Calculated properties

1. hübnerite (manganese(II) tungstate), collinear AFM, moments changing sign from one (100) plane to the next: PBE+U net moment 0.00 μB/atom
2. Mg<sub>2</sub>TiSiO<sub>6</sub> (R3): WC calculated smallest direct gap 3.423 eV
3. Cd3ZnO4 (Pmm2): DFT-PBEsol energy of formation -1.09 eV/atom
4. Cs<sub>2</sub>ZrBr<sub>3</sub>I<sub>3</sub> (R3m), +3% biaxial strain in the (0001) plane, other dimensions held: WC calculated band gap 2.07 eV